With r²SCAN, with faces that a learned potential relaxed and DFT didn't, we obtain for La4O (P3m1) (face: (0 0 1)) a formation energy of a 5 nm particle, from slabs that a learned potential relaxed and DFT didn't of -0.974 eV per atom.
Calculations on Bi2SnNi3 (P63/mmc) with r2SCAN yield a net moment of 0.00 μB/atom.